Computed values

At the PW91 level, the zirconium tin sulfide ZrSn<sub>3</sub>S<sub>8</sub> (space group #166) shows a hole conductivity effective mass (directional harmonic mean) of 0.984 m₀.